Simulation summary

r2SCAN predicts that In₂Pt₃Sn (Cmcm, no. 63) has a wavelength at the reflectance minimum of 460 nm and a R at the reflectance dip of 44 %. r2SCAN predicts that Sc2CoGa (Fm-3m) (remark: metallic, and in good metals electrons carry most of the heat) has a B/G ratio of 1.60, a longitudinal wave velocity of 5.71 km s⁻¹, a shear wave velocity of 3.34 km s⁻¹, an average speed of sound of 3.70 km s⁻¹, a Debye temp. of 425 K and a lower limit of lattice thermal conductivity of 1.0 W/m·K. r²SCAN+rVV10 predicts that Na8SnSb4 (Fd-3m) has a VBM-referenced center of mass of the occupied Sb 5p partial DOS of -1.15 eV. r²SCAN+rVV10 shifted to the HSE06 gap predicts that Dy₃ErNa₄Se₈ (R3̄m, no. 166) has a long-wavelength refractive index of 2.37, an ion-clamped dielectric constant of 5.63, a refractive index at 589 nm of 2.53, an optical birefringence (λ → ∞) of 0.133, a refractive-index anisotropy at 589 nm of 0.181 and a direct-transition absorption onset at α = 1 × 10⁴ cm⁻¹ of 3.57 eV. r2SCAN predicts that CoMgSc₃ (P2₁/m, no. 11) has an avg. Bader charge (Sc) of 0.97 e, an avg. Bader charge (Mg) of -0.96 e and an avg. Bader charge (Co) of -1.94 e. r2SCAN predicts that F₆LaY (P4₂/m, no. 84) has a calculated band-gap energy of 7.08 eV. r2SCAN predicts that B₂FeRu₅Sc₂ (P4/mbm, no. 127) has a bulk elastic modulus of 226 GPa. r²SCAN+U shifted to the HSE06 gap predicts that Mn2SiF8 (C2/m) has a RI at 589 nm (along b) of 1.47, a refractive index at 589 nm for light polarized at 40° to a of 1.49 and a n (λ = 589 nm, E at 23° to c) of 1.49. r²SCAN+rVV10 gives FrHS₃ (P2₁, no. 4) a mean atomic volume of 27.9 A^3/atom. r²SCAN+rVV10 predicts that CTe₂Ti₂ (P3̄m1, no. 164) has a small-sphere absorption in water over the 400–700 nm range of 14 μm²/μm³ and a small-sphere absorption in water over the 700–1350 nm range of 5.6 μm²/μm³. r2SCAN gives Ge₂InLa (P4₂mc, no. 105) an average imaginary part of the interband relative permittivity (800–2500 nm) of 40. r²SCAN+rVV10 gives Ca₄Ru (Ibam, no. 72) an avg. Bader charge (Ca) of 0.83 e and an avg. Bader charge (Ru) of -3.33 e.